* BaZnSn (C2/m): PET-OMat-S (machine-learned potential) (remark: without LO-TO splitting) highest phonon wavenumber at q = 0 (without LO–TO splitting) 141 1/cm
* AuSeO3 (P-1, triclinic): rVV10 (remark: without LO-TO splitting) highest phonon wavenumber at q = 0 (without LO–TO splitting) 686 1/cm
* ReIn (P6/mmm, hexagonal): DFT (PBEsol) (remark: without LO-TO splitting) highest phonon wavenumber at q = 0 (without LO–TO splitting) 247 1/cm
* CdIn2SiO6 (R3, rhombohedral): DFT (PBEsol) (remark: without LO-TO splitting) highest phonon wavenumber at q = 0 (without LO–TO splitting) 680 1/cm
* RbBeSb (P-6m2, hexagonal): hybrid DFT (HSE06) (remark: without LO-TO splitting) highest phonon wavenumber at q = 0 (without LO–TO splitting) 499 1/cm
* Zr2SSeTe2 (P3m1, trigonal), +1.6% [11-20] uniaxial strain: rVV10 (remark: without LO-TO splitting) highest phonon wavenumber at q = 0 (without LO–TO splitting) 290 1/cm
* Pd2AuIn (P4/mmm, tetragonal): DFT-LDA (remark: without LO-TO splitting) highest phonon wavenumber at q = 0 (without LO–TO splitting) 193 1/cm
* TiCrC2 (R3m, rhombohedral), constrained to the TiMoC2 lattice: SevenNet-0 (machine-learned potential) (remark: without LO-TO splitting) highest phonon wavenumber at q = 0 (without LO–TO splitting) 665 1/cm